Relaxed structures from a DFT study of the reaction MoHCp(CO)3* + O* → MoHCp(CO)2* + CO2* on Mo(110) precovered with 11.4 O per nm²

They can include metastable forms and reference structures, such as a clean host or a free molecule. Learned potentials proposed many of the starting structures, and made any amorphous part.

A slab (Mo100O20), relaxed in rev-vdW-DF2 with the first 50 atoms held:
120
Lattice="13.6343 0 0 -4.5448 12.8545 0 0 0 25" pbc="T T F"
Mo 0 0 6
Mo 2.727 0 6
Mo 5.454 0 6
Mo 8.181 0 6
Mo 10.907 0 6
Mo -0.909 2.571 6
Mo 1.818 2.571 6
Mo 4.545 2.571 6
Mo 7.272 2.571 6
Mo 9.998 2.571 6
Mo -1.818 5.142 6
Mo 0.909 5.142 6
Mo 3.636 5.142 6
Mo 6.363 5.142 6
Mo 9.089 5.142 6
Mo -2.727 7.713 6
Mo 0 7.713 6
Mo 2.727 7.713 6
Mo 5.454 7.713 6
Mo 8.181 7.713 6
Mo -3.636 10.284 6
Mo -0.909 10.284 6
Mo 1.818 10.284 6
Mo 4.545 10.284 6
Mo 7.272 10.284 6
Mo 0.909 1.286 8.226
Mo 3.636 1.286 8.226
Mo 6.363 1.286 8.226
Mo 9.089 1.286 8.226
Mo 11.816 1.286 8.226
Mo 0 3.856 8.226
Mo 2.727 3.856 8.226
Mo 5.454 3.856 8.226
Mo 8.181 3.856 8.226
Mo 10.907 3.856 8.226
Mo -0.909 6.427 8.226
Mo 1.818 6.427 8.226
Mo 4.545 6.427 8.226
Mo 7.272 6.427 8.226
Mo 9.999 6.427 8.226
Mo -1.818 8.998 8.226
Mo 0.909 8.998 8.226
Mo 3.636 8.998 8.226
Mo 6.363 8.998 8.226
Mo 9.089 8.998 8.226
Mo -2.727 11.569 8.226
Mo 0 11.569 8.226
Mo 2.727 11.569 8.226
Mo 5.454 11.569 8.226
Mo 8.181 11.569 8.226
Mo 8.171 0.073 10.439
Mo 4.572 2.526 10.437
Mo 7.25 2.647 10.428
Mo 10.014 2.571 10.437
Mo 0.945 5.037 10.446
Mo 9.097 5.149 10.432
Mo 0.037 7.62 10.45
Mo 8.185 7.736 10.442
Mo 0.941 12.838 10.447
Mo 1.853 2.474 10.455
Mo 12.737 2.523 10.465
Mo 3.685 5.089 10.489
Mo 11.828 5.095 10.469
Mo 6.345 5.192 10.463
Mo -2.714 7.679 10.469
Mo 2.787 7.672 10.495
Mo 5.442 7.74 10.537
Mo -0.875 10.201 10.458
Mo -3.618 10.259 10.461
Mo 1.861 10.261 10.456
Mo 4.538 10.32 10.479
Mo 7.275 10.302 10.451
Mo -4.532 12.82 10.465
Mo -1.782 12.771 10.464
Mo 6.364 12.853 10.47
Mo 8.274 3.93 12.521
Mo 9.059 1.444 12.571
Mo 1.943 6 12.647
Mo 3.772 0.883 12.669
Mo 1.001 1.11 12.725
Mo 11.855 1.33 12.718
Mo 6.336 1.61 12.656
Mo 2.887 3.432 12.666
Mo 0.117 3.68 12.713
Mo 10.96 3.908 12.679
Mo -0.777 6.274 12.718
Mo 10.101 6.442 12.665
Mo 7.436 6.516 12.663
Mo 1.023 8.587 12.651
Mo -1.701 8.837 12.726
Mo 9.18 8.998 12.714
Mo 6.44 9.158 12.682
Mo 0.122 11.16 12.675
Mo -2.617 11.403 12.724
Mo 8.26 11.564 12.712
Mo 5.435 11.742 12.663
Mo 2.672 11.894 12.656
Mo 5.446 4.229 12.808
Mo 3.56 9.389 12.827
Mo 4.434 6.825 12.965
O 0.995 12.82 13.645
O 4.681 2.56 13.654
O 3.545 5.109 13.721
O 2.631 7.655 13.713
O 1.891 10.255 13.672
O 10.299 0.534 13.829
O 2.361 0.171 13.91
O 13.16 0.349 13.903
O 1.444 2.734 13.898
O 12.231 2.951 13.895
O 0.52 5.299 13.905
O 11.362 5.481 13.887
O 5.975 5.831 13.859
O -0.375 7.878 13.923
O 10.468 8.003 13.9
O 7.731 8.133 13.86
O 4.963 8.521 13.919
O -1.275 10.446 13.921
O 9.559 10.617 13.917
O 6.725 10.812 13.861
